DFT results

At the PBEsol level, ordered Si0.5Sn0.5 (space group P6_3/mmc, #194) shows a formation energy of 0.32 eV per atom.